First-principles data

At the r2SCAN level, Na2SiTeO6 (No. 146) shows a magnetic moment per atom of 0.0 μ_B/atom. At the PBE level, double perovskite La2MgRhO6 shows a magnetic moment per atom of 0.1 μ_B/atom. According to r2SCAN+rVV10, Sr2(ClO4)4·5H2O (No. 5) has a magnetic moment per atom of 0.0 μ_B/atom. At the r2SCAN level, the rubidium zinc palladium fluoride Rb2ZnPdF6 (No. 225) shows a magnetic moment per atom of 0.0 μ_B/atom. According to r2SCAN+D4, Bi3Al2Te3Br9 (No. 8) has a magnetic moment per atom of 0.0 μ_B/atom. At the r2SCAN level, GaAsH2 (No. 198) shows a magnetic moment per atom of 0.0 μ_B/atom. At the PBE level, Mo5Si2P (No. 69) shows a magnetic moment per atom of 0.0 μ_B/atom. According to r2SCAN+rVV10, hexagonal La2O2S (P-3m1) has a magnetic moment per atom of 0.0 μ_B/atom.